Simulation summary

At the HSE level, interstitial Li in Al2SbAs (space group P-4m2) (an ordered alloy) shows a r_min(Li–Al), charge state q = +1 of 2.74 Å.